Calculated properties

The complex formed by an As dopant on a Si site and a C vacancy defect in 4H-carborundum in P6_3mc, #186 (4H polytype, charge +1, on the C site with 4 Si at 1.88 to 1.90 Å and the Si site with 4 C at 1.89 to 1.90 Å, atom: C with 3 Si at 1.86 to 1.88 Å and 1 As at 1.97 Å, 2.0 Å from the defect) was studied in PBEsol ΔSCF on r2SCAN geometries (remark: such values missed their lab check), where its core-level C 1s binding-energy shift (relative to the same site in the perfect crystal) equals 0.54 eV and its core-level C 1s binding-energy shift (relative to the mean over C's sites in the perfect crystal) equals 0.56 eV.

Within r2SCAN-D4//ωB97X-D3(BJ), the formation of Cl⁻ and neutral HfCl3(thf) by DEA to HfCl4(thf) in the gas phase (thf: tetrahydrofuran) (remark: not checked against measurements) is found to have a thermochemical threshold energy at 0 K of 1.59 eV.

Within rev-vdW-DF2, CH3NC/β-Mo2N(001) (mixed Mo/N termination) is found to have a shortest bond from adsorbate C to surface Mo of 2.14 Å, a shortest bond from adsorbate N to surface Mo of 2.20 Å, a longest C-N bond length within the adsorbate of 1.46 Å and a C-H bond length within the adsorbate of 1.10 Å.

Within HSE06 on r2SCAN geometries, an In atom (neighbours O at 2.13, 2.13, 2.14, 2.15, 2.34 and 2.35 Å; nearest metal Zn at 2.97 Å; 4.88 Å from the defect) at an O vacancy (charge +1; the missing O was bonded to 2 Ga and 1 Zn; nearest metals Ga at 1.8 Å, Zn at 2.1 Å, Ga at 2.5 Å, In at 3.4 Å and In at 3.7 Å) in amorphous InGaZnO4 of low density (5.24 g/cm³) (remark: not checked against measurements; a learned potential made the glass; this method's Ga and In couplings were 30 to 70% too small in two measured radicals; the isotropic part lacks core polarization; this form is never the stable one in HSE06) is found to have an isotropic ¹¹⁵In hyperfine coupling of 48.8 MHz, a principal ¹¹⁵In hyperfine value (smallest in size) of 47.3 MHz, a principal ¹¹⁵In hyperfine value (middle in size) of 47.5 MHz and a principal ¹¹⁵In hyperfine value (largest in size) of 51.8 MHz.

A C atom (bonded to O and Ru, and to 3 Ru of the surface; one of 3 alike) of intact adsorbed tricarbonyl(1,3-cyclohexadiene)ruthenium on Ru(0001) (clean surface) (coverage 0.99 per nm²) was studied in r2SCAN+rVV10 (remark: at best metastable, as a reacted form is lower), where its bond length C-O equals 1.25 Å, its bond length C-Ru equals 1.99 Å, its shortest bond length C-Ru (to the surface) equals 2.13 Å, its longest bond length C-Ru (to the surface) equals 2.31 Å and its height above the adsorbate-free surface's top heavy atom equals 1.6 Å.

Within ωB97X-D3(BJ), the transition state of the gas-phase silylation Cu(acac)2 + Si2H6 → Cu(SiH3)(acac) + SiH3OC(CH3)(CHC(CH3)(O)) (doublet path; acac: acetylacetonate) is found to have a Si-O distance (forming bond) of 1.86 Å and a Si-O Mayer bond order (forming bond) of 0.60.

A N dopant on an O site in monoclinic gallium sesquioxide (on the O site with 3 Ga neighbours at a mean 1.91 Å, net spin 1 μB at charge +2 and 0 μB at charge +1, in a metastable form at charge +1) was studied in HISS + one-dimensional multiphonon theory with HSE06 coupling (remark: the host also self-traps holes; the repulsion is overstated; such values missed their lab check badly, and real capture can be far faster), where its direct multiphonon capture cross-section at 300 K (hole capture at charge +1) equals 4.6e-21 cm².

Within rev-vdW-DF2//r2SCAN+rVV10, the etch step (*Ge)GeF3 + H2O(g) → *GeH + GeF3(OH)(g) (H2O breaking the last Ge-Ge back bond; once the site has reacted with 2 HF) on dimerized Ge(100)-(2×1) with one terminal Ge-H bond per dimer atom (1.28 nm² cell) (remark: r2SCAN+rVV10 missed its lab check on barriers; may include the relief of strain in an etched pit) is found to have a reverse barrier (from the adsorbed products) of 1.52 eV.

An In atom (bonded to 6 O; 2.61 Å from the defect) at interstitial H (charge +1; as a hydroxyl; nearest metals Zn at 2.5 Å, In at 2.6 Å, In at 2.6 Å, Zn at 2.6 Å and Zn at 2.9 Å) in In-Zn-O in the amorphous phase (In:Zn at. ratio 1:1) was studied in r²SCAN (remark: not checked against measurements; a learned potential made the glass; includes a lasting rearrangement of the glass; without the cell's charged background, about 0.2 eV higher per unit of positive charge; with the core hole its sign may differ), where its initial-state In 1s binding-energy shift (relative to its element's mean in the defect-free film) equals 0.23 eV and its initial-state In 1s binding-energy shift (relative to the same atom without the defect) equals 0.10 eV.

Within RPBE//rev-vdW-DF2, hexagonal niobium(III) iodide (NbI3) in P6_3/mcm, #193 (remark: not checked against measurements; has imaginary modes; open d shells are described poorly without a U) is found to have a harmonic enthalpy of formation at 298 K (from solid Nb and I2 gas at 1 bar) of -0.422 eV/atom.

A Zn atom (with a share of the trapped electrons; neighbours O at 1.97, 2.02 and 2.04 Å; nearest metal Zn at 2.51 Å; 1.67 Å from the defect) at an O vacancy (charge 0; the missing O was bonded to 2 In and 2 Zn; nearest metals Zn at 1.7 Å, Zn at 1.8 Å, In at 2.4 Å, In at 2.7 Å and Zn at 2.7 Å) in amorphous indium gallium zinc oxide with an atomic ratio of In:Ga:Zn = 5:1:3 was studied in LAK on r2SCAN geometries (remark: such values missed their lab check; a learned potential made the glass), where its quadrupole coupling C_Q of ⁶⁷Zn equals -10.4 MHz and its field-gradient asymmetry η equals 0.09.

polar orthorhombic (Pca21) HfO2 (clamped to the polar phase's (001) plane at -3% biaxial strain, in its own lowest orientation) was studied in RPA@r2SCAN on r2SCAN+rVV10 geometries (remark: not checked against measurements), where its energy relative to the polar Pca21 film equals -68.5 meV per formula unit.

the gas-phase dissociative ionization e⁻ + Ni(CO)2(NCMe) → Ni(CO)2 + MeCN⁺ + 2 e⁻ (NCMe: acetonitrile) was studied in PBE0-D3(BJ)//ωB97X-D3(BJ) (remark: not checked against measurements), where its thermochemical threshold energy at 0 K equals 12.79 eV.

Within optB88-vdW//r2SCAN+rVV10, tricarbonyl(trimethylenemethane)ruthenium adsorbed on a full inhibitor layer of acetic acid (bound by AcOH → C2H3O* + O* + ½ H2; 3.9 per nm²) on bare Mo(110) slab (1.54 nm² cell) (remark: not checked against measurements; the inhibitors move aside, over an unknown barrier) is found to have a molecular adsorption energy (negative if bound) of -0.63 eV.

a 2-atom Bi cluster on Si(111), with one H on each top Si atom (lowest form found, unreacted with the surface) was studied in HSE06+D3(BJ)//r2SCAN+rVV10 (remark: the same calculation in r2SCAN+rVV10 missed its lab check), where its binding energy per atom against free atoms (positive if bound) equals 1.41 eV.

Within r2SCAN-D4/SMD//B3LYP-D4, the aqueous cleavage of the Si-Sb bond of SiH2(OH)-SbH2 (a cluster model of antimony-doped silicon) by OH⁻ (3 further explicit waters, etchant at 1 mol/L, associative path) (remark: this method missed its lab check) is found to have a Gibbs energy of the reactant complex relative to the separated reactants (25 °C) of -15.7 kJ/mol, a Gibbs energy of the first transition state relative to the separated reactants (Si-O forms, 25 °C) of 37.8 kJ/mol, a Gibbs energy of the first intermediate relative to the separated reactants (adduct, 25 °C) of 3.6 kJ/mol, a Gibbs energy of the second intermediate relative to the separated reactants (with the bond broken and a new group on the center, 25 °C) of -50.3 kJ/mol, a Gibbs energy of the third transition state relative to the separated reactants (H transfer, 25 °C) of -31.0 kJ/mol and a Gibbs energy of the product complex relative to the separated reactants (25 °C) of -78.4 kJ/mol.